[PBE+D3(BJ)] triclinic NaBH₈O₇ (space group #2), +2% biaxial strain in the (001) plane: calculated band gap = 3.9 eV
[PBE] tetragonal HfTi₂CN₂ (space group #139): a-axis lattice constant = 3.135 angstrom, c = 13.03 angstrom, crystal density = 8.153 g/cm3, average nearest-neighbor distance = 2.126 angstrom